DFT results

According to DFT-HSE06, the C_N–Si_N pair in β-trisilicon tetranitride (charge +1, spin 1/2, on the N site with 3 Si at a mean 1.73 Å and the N site with 3 Si at a mean 1.73 Å, about C1 symmetry, nucleus: C with 4 Si at 1.86 to 1.88 Å, part of the defect, 1.88 Å from the atom with the most spin) (remark: this charge is never the stable one) has an A(¹³C) principal value (smallest in magnitude) of -2.22 MHz, a ¹³C hyperfine tensor eigenvalue with the second-largest absolute value of -4.78 MHz, a ¹³C hyperfine principal value Azz (largest in magnitude) of -4.98 MHz and a core contribution to A_iso(¹³C) of 0.16 MHz.
At the r²SCAN+rVV10 with HSE06 band edges level, As_i in rhombohedral dibismuth tritelluride (under the most favourable growth conditions for the dopant, Δμ_As = 0 eV relative to the elemental phase) (remark: a lower state may be missing; the defect may not keep this charge in a larger cell; not checked against measurements) shows a formation energy at the VBM for charge state -3 of 4.98 eV.